Simulation summary

Task: estimate the ωB97X-D3(BJ) result for gaseous YF3 (name: yttrium trifluoride).
Answer: harmonic vibrational wavenumber (mode 1 of 6, in increasing order) 48 cm⁻¹, harmonic vibrational wavenumber (mode 2 of 6, in increasing order) 136 cm⁻¹, harmonic vibrational wavenumber (mode 3 of 6, in increasing order) 138 cm⁻¹, harmonic vibrational wavenumber (mode 4 of 6, in increasing order) 567 cm⁻¹, harmonic vibrational wavenumber (mode 5 of 6, in increasing order) 588 cm⁻¹ and harmonic vibrational wavenumber (mode 6 of 6, in increasing order) 588 cm⁻¹